Simulation summary

Q: What does CHGNet 0.3.0 (machine-learned potential) give for Y3PdNiCuSi3 (P-6, No. 174) ((0001) in-plane biaxial strain of -2.4%)?
A: The volume is 17.6 Å³ per atom.

Task: estimate the hybrid DFT (HSE06) result for LuPd5Al4 (P4/mmm, No. 123).
Answer: volume 15.3 Å³ per atom

Q: What does DFT (PBEsol) give for A15 Ti3Pt?
A: The Poisson's ratio (Hill average) is 0.334, the longitudinal speed of sound in a polycrystal is 5.326 km/s, the transverse speed of sound in a polycrystal is 2.662 km/s and the elastic Debye temperature is 357.2 K.

Task: estimate the GFN1-xTB (tight binding) result for Pb6CdSTe6 (R3m, No. 160) ((0001) in-plane biaxial strain of +0.5%).
Answer: volume 29.0 Å³ per atom

Task: estimate the EAM (force field) result for Fe2PdNi5 (Pmmm, No. 47).
Answer: bulk modulus 151 GPa

Q: What does DFT (r2SCAN) give for RuIrNi4Al2C (P4/mmm, No. 123) (+2.4% uniaxial strain parallel to [110])?
A: The lattice constant a is 3.771 Å, the lattice constant c is 14.82 Å, the density is 9.366 g/cm³, the mean distance to the nearest neighbour is 2.188 Å, the shortest distance from Ir to its first shell of neighbours is 1.980 Å and the longest distance from Ir to its first shell of neighbours is 1.980 Å.

Q: What does DFT (PBEsol) give for C13H11Br2N2Sb (Cm, No. 8)?
A: The theoretical band gap is 1.95 eV.

Task: estimate the DFT (PBEsol) result for NpCo2Si2 (I4/mmm) (remark: not the ground state).
Answer: volume 14.1 Å³ per atom

Task: estimate the DFT (r2SCAN) result for Ru2Al3 (I4/mmm) (at 2.5 GPa).
Answer: lattice constant a 3.066 Å, lattice constant c 14.20 Å, density 7.045 g/cm³, mean distance to the nearest neighbour 2.531 Å, shortest distance from Ru to its first shell of neighbours 2.504 Å and longest distance from Ru to its first shell of neighbours 3.066 Å

Q: What does M05 give for InGaN2 (P-3m1)?
A: The onset of strong absorption (10 per μm) is 4.254 eV, the reflectance at 589 nm is 20.73 %, the refractive index at 589 nm is 2.672, the extinction coefficient at 589 nm is 0.000, the refractive index at 193 nm is 3.289 and the extinction coefficient at 193 nm is 1.450.

Q: What does r2SCAN+D4 give for C6Al2Cl10N2S4 (P-1, No. 2) (1 GPa)?
A: The theoretical band gap is 0.92 eV.

Q: What does hybrid DFT (HSE06) give for MgCdZnHgTe4 (Pmm2, No. 25) (-1% uniaxial strain parallel to [010])?
A: The theoretical smallest direct gap is 1.446 eV.

Q: What does MS2 give for AgRu (P4/mmm, No. 123) (remark: doubtful)?
A: The formation energy is 0.67 eV per atom.

Q: What does BLYP give for Tl2NbSCl5 (I4mm, No. 107)?
A: The volume is 31.7 Å³ per atom.

Q: What does DFT (PBEsol) give for Fe2NiZnC (P4/mmm, No. 123)?
A: The formation energy is -0.05 eV per atom.

Q: What does HSE06+D3(BJ) give for C4H2N10O7 (Pc, No. 7) (1.5 GPa) (remark: doubtful: the cell isn't fully relaxed)?
A: The mean electron effective mass is 6.77 electron masses.

Q: What does r2SCAN+D3(BJ) give for CIN (R3m, No. 160)?
A: The shear modulus (Hill average) is 6.49 GPa, the Young's modulus (Hill average) is 16.22 GPa, the elastic constant C11 is 11.68 GPa, the elastic constant C12 is 3.82 GPa and the elastic constant C13 is 1.60 GPa.

Task: estimate the EAM (force field) result for Ta4PtCu3Al4 (Amm2, No. 38) (10 GPa).
Answer: volume 14.5 Å³ per atom

Task: estimate the DFT (PBEsol) result for CoRuAl (P3m1, No. 156) (at the lattice parameters of CoAgAl).
Answer: density of states within about 0.2 eV of the Fermi level 1.020 states/eV per atom, spin polarisation near the Fermi level -31.09 %, shear modulus (Hill average) 69.84 GPa, Young's modulus (Hill average) 173.5 GPa, elastic constant C11 234.3 GPa and elastic constant C12 83.31 GPa

Q: What does PBEsol+DMFT give for TiTaFePt (F-43m) (on the lattice of TiTaFeCo)?
A: The largest lasting moment of a d shell in the paramagnet is 1.123 μB, the largest instantaneous moment of a d shell is 1.965 μB and the mass enhancement of the quasiparticles is 2.137.

Task: estimate the PET-MAD-S 1.6 (machine-learned potential) result for Bi2InS4I (C2/m, No. 12) ((001) in-plane biaxial strain of +3%).
Answer: volume 28.3 Å³ per atom

Q: What does DFT (PBEsol) give for Sr6FeCoC8 (P-1)?
A: The formation energy is 0.03 eV per atom.

Task: estimate the RPA@r2SCAN result for BaCaPCl (R3m, No. 160).
Answer: formation energy -1.86 eV per atom

Q: What does B3PW91 give for Ag3InAl2Se6 (I-4) (at 4 GPa)?
A: The theoretical smallest direct gap is 2.177 eV.